With r2SCAN, we obtain for Lu2Mn3Si5 (P4/mnc) a density ρ of 7.33 g/cc, an energy above the convex hull of competing phases of -18 meV per atom, a cohesive energy (E$_{coh}$) of 4.73 eV per atom and a DOS at E$_{F}$ of 0.44 per eV per atom.
With r2SCAN, we obtain for Cu$_{4}$MnMgH (F-43m) a density ρ of 6.33 g/cc, an energy above the convex hull of competing phases of 141 meV per atom, a cohesive energy (E$_{coh}$) of 3.24 eV per atom and a DOS at E$_{F}$ of 0.27 per eV per atom.
When Tc2Al3 (P-3m1) is measured, the density is 6.022 g/cm³ (X-ray). With r2SCAN, we obtain for Tc2Al3 (P-3m1) a density ρ of 5.58 g/cc, an energy above the convex hull of competing phases of 331 meV per atom, a cohesive energy (E$_{coh}$) of 4.84 eV per atom and a DOS at E$_{F}$ of 0.79 per eV per atom.
Calculations on Ga$_{2}$NiCo$_{4}$Fe$_{3}$ (R3m) with PBEsol yield a density ρ of 8.89 g/cc and a DOS at E$_{F}$ of 1.12 per eV per atom.
Calculations on ScLiSi (P-62m) with PBE yield a density ρ of 2.60 g/cc, an energy above the convex hull of competing phases of -12 meV per atom, a cohesive energy (E$_{coh}$) of 4.00 eV per atom and a DOS at E$_{F}$ of 0.12 per eV per atom.
Calculations on GdLi$_{3}$Sb$_{2}$ (P-3m1) with PBE yield a density ρ of 5.38 g/cc, an energy above the convex hull of competing phases of -30 meV per atom and a cohesive energy (E$_{coh}$) of 3.17 eV per atom.
With PBE, we obtain for BiRh$_{4}$Mn$_{3}$ (R-3m) a density ρ of 10.56 g/cc, an energy above the convex hull of competing phases of 114 meV per atom, a cohesive energy (E$_{coh}$) of 4.75 eV per atom and a DOS at E$_{F}$ of 0.35 per eV per atom.
Calculations on CeCl2F (C2/c) with r2SCAN yield a density ρ of 4.08 g/cc, an energy above the convex hull of competing phases of 9 meV per atom and a cohesive energy (E$_{coh}$) of 5.12 eV per atom.
Calculations on WCdBa$_{2}$O$_{6}$ (I4/m) with r2SCAN yield a density ρ of 7.58 g/cc, an energy above the convex hull of competing phases of -32 meV per atom and a cohesive energy (E$_{coh}$) of 5.66 eV per atom.
With r2SCAN, we obtain for KCuThS3 (Cmcm) a density ρ of 4.75 g/cc, an energy above the convex hull of competing phases of -30 meV per atom and a cohesive energy (E$_{coh}$) of 4.95 eV per atom.
Calculations on Pb$_{4}$PtCs (I4/mcm) with r2SCAN yield a density ρ of 9.03 g/cc, an energy above the convex hull of competing phases of 15 meV per atom, a cohesive energy (E$_{coh}$) of 3.22 eV per atom and a DOS at E$_{F}$ of 0.57 per eV per atom.
With r2SCAN, we obtain for Mg2Ni3Bi (P63/mmc) a density ρ of 7.67 g/cc, an energy above the convex hull of competing phases of 116 meV per atom, a cohesive energy (E$_{coh}$) of 3.35 eV per atom and a DOS at E$_{F}$ of 0.35 per eV per atom.
Calculations on SrGeB$_{2}$O$_{6}$ (P2$_{1}$/c) with r2SCAN yield a density ρ of 4.28 g/cc, an energy above the convex hull of competing phases of 112 meV per atom and a cohesive energy (E$_{coh}$) of 6.00 eV per atom.
With r2SCAN, we obtain for CsTaTe3 (C222_1) a density ρ of 6.20 g/cc, a cohesive energy (E$_{coh}$) of 3.84 eV per atom and a DOS at E$_{F}$ of 0.257 per eV per atom.
Calculations on ordered Ba$_{0.5}$Sr$_{0.5}$NpO$_{3}$ (Cmmm) with r2SCAN yield a density ρ of 7.93 g/cc, an energy above the convex hull of competing phases of 49 meV per atom and a cohesive energy (E$_{coh}$) of 6.34 eV per atom.
Calculations on Mg$_{2}$Sr$_{2}$LiN$_{3}$ (P6$_{3}$/mmc) with PBE yield a density ρ of 3.86 g/cc, an energy above the convex hull of competing phases of 52 meV per atom and a cohesive energy (E$_{coh}$) of 3.52 eV per atom.
With PBE, we obtain for CeAsS (P4/nmm) a density ρ of 6.22 g/cc, an energy above the convex hull of competing phases of -106 meV per atom, a cohesive energy (E$_{coh}$) of 5.04 eV per atom and a DOS at E$_{F}$ of 2.26 per eV per atom.
Calculations on FrScS2 (I-42d) with r2SCAN yield a density ρ of 3.96 g/cc and an energy above the convex hull of competing phases of 80 meV per atom.
With r2SCAN+rVV10, we obtain for NaZrO(AsO4) (C2/c) a density ρ of 4.19 g/cc and a cohesive energy (E$_{coh}$) of 5.53 eV per atom.
Calculations on Al$_{3}$PtNi (P-3m1) with r2SCAN yield a density ρ of 7.51 g/cc, an energy above the convex hull of competing phases of 20 meV per atom, a cohesive energy (E$_{coh}$) of 5.06 eV per atom and a DOS at E$_{F}$ of 0.19 per eV per atom.
With r2SCAN+U, we obtain for Cs3FeF5 (P4/mmm) a density ρ of 4.78 g/cc and an energy above the convex hull of competing phases of 5 meV per atom.
As measured, TaCl4 (monoclinic, C2/m) has a density of 4.35 g/cm³. Calculations on TaCl$_{4}$ (Immm) with PBE yield a density ρ of 3.39 g/cc, an energy above the convex hull of competing phases of 17 meV per atom and a cohesive energy (E$_{coh}$) of 4.13 eV per atom.
With r2SCAN, we obtain for BeMgRb$_{2}$F$_{6}$ (Fm-3m) a density ρ of 4.38 g/cc, an energy above the convex hull of competing phases of 193 meV per atom and a cohesive energy (E$_{coh}$) of 4.50 eV per atom.
As measured, GaLiO2 (orthorhombic, point group mm2, Pna21) has a density of 4.187 g/cm³ (single crystal). With r2SCAN, we obtain for GaLiO$_{2}$ (Fd-3m) a density ρ of 5.16 g/cc, an energy above the convex hull of competing phases of 40 meV per atom and a cohesive energy (E$_{coh}$) of 4.70 eV per atom.